DFT results

orthorhombic MgBaTe2O7 in #40, Sr atom occupying a Ba lattice site (Sr_Ba), substitution level 1/4 / HSE06 hybrid DFT / calculated largest gap near E_F 3.844 eV / calculated highest occupied to lowest unoccupied eigenvalue gap 3.844 eV
In4Ga2AlAs7 in R3m, neutral Al-on-Ga antisite (site 1 of 2), 56-atom cell / HISS / calculated largest gap near E_F 0.880 eV / calculated highest occupied to lowest unoccupied eigenvalue gap 0.880 eV
monoclinic ordered Cd2Sn0.5Ge0.5O4 in #12 / RS-DDH / calculated largest gap near E_F 2.336 eV / calculated highest occupied to lowest unoccupied eigenvalue gap 2.336 eV
cubic CaSiO3 perovskite in #221, Ba atom occupying a Ca lattice site (Ba_Ca), substitution level 1/8 / DD-r2SCANH / calculated largest gap near E_F 7.156 eV / calculated highest occupied to lowest unoccupied eigenvalue gap 7.156 eV
orthorhombic ordered In0.375Ga0.625As in #42, neutral missing As atom (v_As) (next to 4 Ga), supercell size: 32 atoms / HSE06 hybrid DFT / calculated largest gap near E_F 0.866 eV / calculated highest occupied to lowest unoccupied eigenvalue gap 0.000 eV
monoclinic BGe5N8 in #9, middle pair / HISS (remark: doubtful: the moment doesn't fit the electron count, so bands are partly filled on this k-mesh) / calculated largest gap near E_F 3.682 eV / calculated highest occupied to lowest unoccupied eigenvalue gap 0.000 eV / total magnetic moment per cell 1 μB / maximum atom-resolved spin moment 0.393 μB
rhombohedral Mn3ZnO7 in #148 / r2SCAN meta-GGA (remark: not the ground state) / calculated largest gap near E_F 1.994 eV / calculated highest occupied to lowest unoccupied eigenvalue gap 1.994 eV
β-As2Te3 in R-3m, Na substituting for As, 1 in 14 / HISS / calculated largest gap near E_F 0.971 eV / calculated highest occupied to lowest unoccupied eigenvalue gap 0.037 eV; vs measured: undoped As2Te3 (C2/m): band gap 1.0 eV (298 K)
monoclinic Sn3Ge4SeTe6 in #8, neutral missing Ge atom (v_Ge) (site 1 of 4), supercell size: 42 atoms / DFT-LDA / calculated largest gap near E_F 0.265 eV / calculated highest occupied to lowest unoccupied eigenvalue gap 0.000 eV
InAl5As3Sb3 in P3m1 / N12 / calculated largest gap near E_F 0.408 eV / calculated highest occupied to lowest unoccupied eigenvalue gap 0.408 eV
monoclinic Na6P2SbSe7 in #8, middle pair / HSE12s / calculated largest gap near E_F 0.693 eV / calculated highest occupied to lowest unoccupied eigenvalue gap 0.693 eV / total magnetic moment per cell 2 μB / maximum atom-resolved spin moment 0.306 μB
CsIrS2 in P63/mmc / CAM-B3LYP+SOC / calculated largest gap near E_F 5.149 eV / calculated highest occupied to lowest unoccupied eigenvalue gap 5.149 eV
triclinic Ga6InSb7 in #1, Cd atom occupying a Ga lattice site (Cd_Ga) (site 1 of 3), substitution level 1/12 / HSE06 hybrid DFT (remark: doubtful: the cell isn't fully relaxed) / calculated largest gap near E_F 0.558 eV / calculated highest occupied to lowest unoccupied eigenvalue gap 0.000 eV
monoclinic ReCoSr2O6 in #14, neutral missing Re atom (v_Re), supercell size: 40 atoms / HSE06 hybrid DFT (remark: not the ground state) / calculated largest gap near E_F 0.942 eV / calculated highest occupied to lowest unoccupied eigenvalue gap 0.518 eV / total magnetic moment per cell 11 μB / maximum atom-resolved spin moment 2.925 μB
orthorhombic CsPS3 in #71, neutral missing Cs atom (v_Cs), supercell size: 40 atoms / PBEsol+D3 / calculated largest gap near E_F 1.899 eV / calculated highest occupied to lowest unoccupied eigenvalue gap 0.000 eV
rhombohedral SnSrK2Cl6 in #146, Ba atom occupying a K lattice site (Ba_K) (site 2 of 2), substitution level 1/6 / AM05 / calculated largest gap near E_F 2.459 eV / calculated highest occupied to lowest unoccupied eigenvalue gap 1.028 eV